Computed values

an SnS-type monolayer of SnSiSeTe (Si and Te above, Sn and Se below) (uniform polarization reversal at fixed lattice) was studied in PBEsol (remark: not checked against measurements), where its transition barrier between opposite polarization states equals 8.97 meV per 4-atom cell.